We ran r2SCAN meta-GGA on NdMnSiH (space group P4/nmm) and found that its V/N is 16.2 A^3/atom.
When KOH·4H2O (space group #8) is calculated with r²SCAN+rVV10, the formation energy is -1.16 eV/atom.
When La2 Mn1 O6 Ru1 (space group #148) is calculated with r²SCAN+U, the V/N is 12.7 A^3/atom.
We ran r²SCAN+D4 on Bi1 I3 Li4 Se2 (space group #166) and found that its V/N is 25.4 A^3/atom.